Formula; Space group; Method; Result
tetragonal Ag5La4Sb7; I-42m; r2SCAN+rVV10; "real part of the dielectric function at 633 nm 6.6; imaginary part of the dielectric constant at a wavelength of 633 nm 16"
monoclinic In2BaP2; P21/m; r2SCAN+rVV10; splitting of the top two valence bands 0.05 eV
orthorhombic SrKP; Pnma; r2SCAN+rVV10; "shortest Sr–P distance 3.03 Å; shortest K–P distance 3.31 Å"
tetragonal Al2Fe2CaB; P4/mmm; r2SCAN; "L* (CIELAB colour) 71; CIE a* 0.00; CIE 1976 b* coordinate 2; chroma (C*ab) 2"
tetragonal Mo5V4Zr; P4/mmm; r2SCAN; "zirconium 4d occupation number per atom 3.1; occupied Zr 4d band centre relative to EF -1.86 eV; vanadium 3d occupation number per atom 3.9; occupied V 3d band centre relative to EF -1.58 eV; molybdenum 4d occupation number per atom 5.4; occupied Mo 4d band centre relative to EF -2.04 eV"
tetragonal RhRuSr2Si2; P-4m2; r2SCAN; "unscreened Drude plasma energy 2.93 eV; smallest eigenvalue of the unscreened plasma frequency tensor 2.86 eV; lowest-energy plasmon 13.16 eV; −Re(ε)/Im(ε) at a wavelength of 633 nm 0.03; solar absorptance αs (opaque) 54 %; luminous transmittance T_lum for a 10 nm thin film 46 %"
cubic SnCuIrRh; F-43m; r2SCAN; "4d-projected local density of states at the Fermi level per eV per rhodium atom 0.51; 5d-projected local density of states at the Fermi level per eV per iridium atom 0.51; 3d-projected local density of states at the Fermi level per eV per copper atom 0.16; 5s-projected local density of states at the Fermi level per eV per tin atom 0.015; 5p-projected local density of states at the Fermi level per eV per tin atom 0.10"
tetragonal InPd14Sb; P4/mmm; r2SCAN; V/N 15 Å^3/atom